Calculated properties

*Al(N(CH<sub>3</sub>)<sub>2</sub>)(acac) → *Al(acac) + *N(CH<sub>3</sub>)<sub>2</sub> over CoAl(110) (Al/Co termination, acac = acetylacetonate), acac: acetylacetonate; rev-vdW-DF2; Al-N bond length in the transition state (breaking bond) 2.53 Å; abs(ν<sub>imag</sub>) at the TS, rigid slab 58 cm⁻¹; net charge on the adsorbate at the saddle point (Bader partitioning) 0.29 e; zero-point energy contribution to the forward activation barrier -0.05 eV
the reaction AlH(Me-amd)* → AlH* + Me-amd* on Al/Ir-terminated IrAl(110), Me-amd: N,N'-dimethylacetamidinate; rev-vdW-DF2; Al-N bond length in the transition state (breaking bond) 3.00 Å; abs(ν<sub>imag</sub>) at the TS, rigid slab 16 cm⁻¹; net charge on the adsorbate at the saddle point (Bader partitioning) 0.60 e; zero-point energy contribution to the forward activation barrier 0.02 eV
reaction Al(N(CH3)2)Cl2* → AlCl2* + N(CH3)2* on Al-terminated θ-CuAl2(001); rev-vdW-DF2; Al-N bond length in the transition state (breaking bond) 3.14 Å; abs(ν<sub>imag</sub>) at the TS, rigid slab 65 cm⁻¹; net charge on the adsorbate at the saddle point (Bader partitioning) -1.32 e; zero-point energy contribution to the forward activation barrier -0.06 eV
reaction AlH3(N(CH3)3)* → AlH3* + N(CH3)3* on Al/Ni-terminated NiAl(110) precovered with 4.3 CO per nm², 0.94 nm² cell; rev-vdW-DF2; Al-N bond length in the transition state (breaking bond) 3.30 Å; abs(ν<sub>imag</sub>) at the TS, rigid slab 13 cm⁻¹; net charge on the adsorbate at the saddle point (Bader partitioning) 0.24 e; zero-point energy contribution to the forward activation barrier -0.11 eV
the reaction Al(CH3CH(CH2)CH3)(N(CH3)2)* → Al(CH3CH(CH2)CH3)* + N(CH3)2* on Al/Sc-terminated Al3Sc(111); rev-vdW-DF2; Al-N bond length in the transition state (breaking bond) 3.12 Å; abs(ν<sub>imag</sub>) at the TS, rigid slab 56 cm⁻¹; zero-point energy contribution to the forward activation barrier -0.04 eV
N(CH<sub>3</sub>)<sub>2</sub> transfer from adsorbed AlH(N(CH<sub>3</sub>)<sub>2</sub>) to the Al-terminated RuAl(100) surface (leaving adsorbed AlH); rev-vdW-DF2; Al-N bond length in the transition state (breaking bond) 3.72 Å; abs(ν<sub>imag</sub>) at the TS, rigid slab 90 cm⁻¹; net charge on the adsorbate at the saddle point (Bader partitioning) -1.33 e; zero-point energy contribution to the forward activation barrier -0.08 eV